First-principles data

* gas-phase ion-pair dissociation e⁻ + SO2F2 → SOF2⁺ + O⁻ + e⁻: PBE0-D3(BJ)//ωB97X-D3(BJ) (remark: not checked against measurements) thermochemical onset at 0 K 14.81 eV
* Si, point defect K_i, with the pure elements as reservoirs: HSE06 hybrid DFT (remark: a lower state may be missing; not checked against measurements) formation energy for EF in the middle of the band gap 4.41 eV, defect charge state q (EF at midgap) 1 e, defect formation energy at the valence band maximum (q = +1) 3.84 eV
* Ba-substituted perovskite SrTiO3 (1 Ba on Sr sites per 4 formula units), (110) film at 0% biaxial strain, space group Pm: r²SCAN+rVV10 (remark: not checked against measurements; for one orientation of the dopants) greatest distance of any O atom from its ideal site 0.05 Å
* amorphous oxide with a metal composition of In:Ga:Zn = 4:1:1, O atom (bonded to 3 In and 1 Zn at 1.94 to 2.28 Å), defect-free, quenched sample 3: r²SCAN with semicore states (remark: such values missed their lab check; a learned potential made the glass) nuclear quadrupole coupling constant C_Q of ¹⁷O 3.59 MHz